DFT results

compound  space group  method  formation energy per atom [eV/atom]  expt.
chalcopyrite CdSnAs₂  -  DFT-PBE  -0.14  formation enthalpy -60.7 kJ/mol
h-TbInO₃  -  r²SCANh  -2.87  -
orthorhombic LaInO₃  -  HSEsol  -2.68  -
K₂CuGa₃Se₆  C2/c  rev-vdW-DF2  -0.80  -